Computed values

Task: estimate the HSE06 result for a near-interface Si dangling bond with two Si and one Ge back-bonds at SiO₂ on Si-strained Si₀.₇₅Ge₀.₂₅(110) (0.8 Å into the Si0.75Ge0.25 from interface 2, total charge +1, reaction: Si-H + H in a bond of the channel → bare Si + H2) (remark: one path at one site in one model; an end point may not be fully relaxed; the reactants have a lower arrangement; this method missed its lab check).
Answer: energy of the initial configuration referenced to the lone neutral dangling bond, a free H₂ molecule and a hole at the Si₀.₇₅Ge₀.₂₅ VBM 0.09 eV